Calculated properties

tetragonal BaCuZn3 (I4mm, no. 107) by PBEsol (remark: without LO-TO splitting) => ω_max(Γ) 166 cm-1
monoclinic Cd3Ga3As3SeS2 (Cm, no. 8) by LDA => volume 23.6 Å³/atom
tetragonal LaY4Ag (P4/mmm, no. 123) by SG4 => average DOS within approximately ±0.2 eV of the Fermi level 1.567 states/eV per atom
Ta3MnRh4 (I4/mmm) by HSE06 => min. optical phonon freq. at Γ (imag. as negative) 35.44 cm-1